1. Bi₂Mn₂Ba (space group No. 139), at 2 GPa: DFT-r2SCAN (remark: without LO-TO splitting) highest-frequency Γ mode without LO–TO splitting 193 cm-1
2. Te2Se (space group P63mc), +3% uniaxial strain along [1-100], other dimensions held: rVV10 ΔE vs. the undeformed cell 5.073 meV per atom, applied uniaxial stress (σ > 0 for tension) 1.689 GPa